harmonic transition-state theory on r²SCAN+rVV10//rev-vdW-DF2 gives the H dissociation step AlH(N(CH$_{3}$)$_{3}$)(ad) → Al(N(CH$_{3}$)$_{3}$)(ad) + H(ad) on the Al/Ru-terminated RuAl(110) slab (remark: the same calculation in rev-vdW-DF2 missed its lab check on barriers; the slab's lower magnetic state isn't used) a lg(k$_{fwd}$/s⁻¹) at 200 °C of 13.0, a lg(k$_{fwd}$/s⁻¹) at 300 °C of 13.1, a lg(k$_{fwd}$/s⁻¹) at 400 °C of 13.1 and a lg(k$_{rev}$/s⁻¹) at 300 °C, site-normalised, unit coverages of 13.1.
DD-PBE0 on HSE06 geometries predicts that Sn on Hf's site next to interstitial Cu in monoclinic HfO2 (P21/c) (charge +2, spin 1/2, about C1 symmetry, nucleus: Sn with 7 O at 2.03 to 2.37 Å and 1 Cu at 2.53 Å, part of the defect, 2.53 Å from the atom with the most spin) has a N↑ − N↓ in the atom's Voronoi cell of -0.003 electrons.
LAK on r²SCAN geometries gives an O atom (bonded to 1 In and 3 Zn at 1.96 to 2.30 Å) in amorphous In-Ga-Zn-O (In:Ga:Zn = 2:1:3) (undefected host, quenched structure no. 4) (remark: such values missed their lab check; a learned potential made the glass) a C_Q(¹⁷O) of 2.92 MHz.
rev-vdW-DF2 on r²SCAN+rVV10 geometries predicts that the reaction Al-O + HF → Al-F + H-O of one molecule with one Al-O bond in a-MgAl$_{2}$O$_{4}$ (one scissile bond (1.84 Å, chosen for a low TS), attacked Al center bound to 5 O, leaving-group O to 2 Al and 1 Mg at 94° and 141° to the scissile bond) (remark: not checked against measurements; a learned potential made the glass; the search is unsure in glasses with a metal) has a reactant complex energy with respect to the isolated molecule and the empty glass of -0.45 eV.